Calculated properties

Within LAK on r2SCAN geometries, a Ga atom (bonded to 5 O; to 4 O without the defect; 3.52 Å from the defect) at an O vacancy with one H 4.8 Å away (charge -1; as H on metal; the missing O was bonded to 1 In and 2 Zn; the metals nearest to the vacant site are In at 1.4 Å, Zn at 2.0 Å, Zn at 2.5 Å, Zn at 3.1 Å and Zn at 3.3 Å) in amorphous In-Ga-Zn oxide (In:Ga:Zn = 1:1:2) (remark: such values missed their lab check; a learned potential made the glass; metals trap two of the electrons, and in HSE06 such forms are almost never as stable as charge +1) is found to have a ⁷¹Ga QCC (C_Q) of -11.4 MHz.
Within r2SCAN on HSE06 geometries, an Y-for-Hf substitution neighboring an Y-for-Hf substitution in HfO4Si (I4_1/amd) (charge 0, spin 1, about C2h symmetry, nucleus: O with 1 Si at 1.60 Å and 2 Hf at 2.13 to 2.29 Å, 2.67 Å from the atom with the most spin, mean of 4 alike) is found to have a ∫(ρ↑ − ρ↓) dV over the atom's Voronoi cell of 0.055 electrons.
Within PBEsol on rescaled r2SCAN geometries, an isolated [100] nanowire with a diameter of 2.04 nm, made of Ir (Fm-3m) (88 atoms per repeat) (remark: this method missed its lab check on elements' work functions) is found to have a work function Φ of 5.24 eV.
Within RPBE ΔSCF on r2SCAN+rVV10 geometries, a surface Al atom (bonded to 6 Al, and to N of the adsorbate; 0.5 Å above the adsorbate-free surface's top heavy atom) beside intact adsorbed SiH3(NMe2) on uncovered (111) face of aluminum (coverage 0.91 per nm²) (remark: its lab check passed, but had no case like this) is found to have an Al 2p3/2 BE (vs. E_F, one-point calibration to experiment) of 73.12 eV and an Al 2p3/2 chemical shift referenced to the substrate's own Al 2p3/2 line of 0.48 eV.
dissociative electron attachment to gas-phase Co(CO)3(NO) producing Co(CO)2(NO)⁻ and CO was studied in CCSD(T)//ωB97X-D3(BJ) (remark: not checked against measurements; some of this molecule's thresholds have a large triples correction), where its minimum energy thermochemically required for the reaction at 0 K equals -0.09 eV.
Within RPBE, hydrogen diffusion along the CSL heterointerface of Cu(111) and N-terminated TaN(0001) in the WC structure (matched at 4:3 surface cells, rotated by 30°, TaN strained by -0.6% and -0.6%) (remark: the same calculation in r2SCAN missed its lab check; an idealized interface) is found to have a Q along [-101] (formation + migration) of 0.86 eV, a Q along [1-21] (formation + migration) of 0.86 eV, a minimum activation energy over directions, referenced to bulk diffusion of 0.55 eV and an effective boundary activation energy with segregation, Q_gb + E_seg, minus the bulk activation energy (lowest-Q direction) of -0.02 eV.
Within PBEsol at r2SCAN's lattice, antisite C on the Si sublattice neighboring a Si monovacancy in 3C-CSi (F-43m) (3C polytype, charge -1, Cs symmetry, local vibrational mode: the highest of 3, mostly of atoms other than the defect's C, in a phonon gap) (remark: its lab check passed, but had no case like this) is found to have an ω_harm of 710 cm^-1.
Within rev-vdW-DF2, an ordered monolayer of the thiol C12H23F3S (R-SH → RS* + H*, R = 12,12,12-trifluorododecyl, H* on a surface anion) on adsorbate-free GaN(10-10) (4.06 molecules per nm², 2 per cell) (remark: this kind of calculation missed its lab check; such changes were mostly too negative) is found to have a coating-induced vacuum level shift without band bending of 0.73 eV.